Q: What does SevenNet-0 (machine-learned potential) give for Mn3CoB4 in Pm?
A: The B<sub>0</sub> is 208 GPa.

Task: estimate the PBEsol result for a neutral Zr vacancy (VZr) (next to 12 Zr) in ordered Hf<sub>0.25</sub>Zr<sub>0.75</sub> in P-6m2, #187 (36-atom cell).
Answer: average displacement of first-nearest-neighbor atoms away from the defect site -0.020 Å and maximum host-atom displacement 0.037 Å